DFT results

r²SCAN+rVV10 with PBEsol's Born charges and ε∞ predicts that a (100)-oriented TiO2/SnO2 superlattice in the rutile structure (5 cation layers alternating with 1, unstressed P2/m phase, parent rutile axes, single-domain state at 0 K, strain held fixed) (remark: this method missed its lab check; the rutile cell can't hold a distortion that may lower it; functionals disagree on whether it's polar; undoped rutile TiO2 comes out much too soft) has an εr (E ⊥ layers, between ±1 MV/cm) of 58.7, a ΔP⊥ at an out-of-plane field of 1 MV/cm of 5.11 μC/cm² and an energy storage density at 1 MV/cm perpendicular to the layers of 2.55 J/cm³. ωB97M-V/SMD//B3LYP-D4 with no outer waters predicts that [Zr(OH)4(H2O)2](aq) + C2H5NO2 ⇌ [Zr(C2H4NO2)(OH)3(H2O)](aq) + 2 H2O (ligand, in any protonation state: acetohydroxamate) (remark: not checked against measurements, and ωB97M-V/SMD's mean absolute error on binding constants is 8.1 log units) has a log10(Keq) at T = 25 °C of 9.4 and a standard Gibbs free energy of reaction at 25 °C of -53.9 kJ mol⁻¹.